First-principles data

We ran MS2 on orthorhombic ordered Al₀.₅In₀.₅P₀.₂₅As₀.₂₅Sb₀.₅ [Fmm2, no. 42] (remark: doubtful: it includes the strain energy of another functional's geometry) and found that its energy of mixing ΔE_mix (reference states: In₄PAsSb₂ and Al₄PAsSb₂, both in space group I4̄2m) is 10.65 meV atom⁻¹.